DFT results

With DFT-r2SCAN, we obtain for intermetallic CeRu₄Sn₆ [I4̄2m] an energy of formation of -0.4 eV per atom.